{"formula": "Sn at the [1-10]-tilt Σ3 (111) symmetric grain boundary in bcc W", "case": "GB solute coverage = 1.44 atoms nm⁻²", "xc": "PBEsol", "remark": "the same calculation in r2SCAN missed its lab check", "ΔE_seg of the lowest-energy segregation site vs. the most stable bulk W site (negative = favourable) [eV]": -1.51}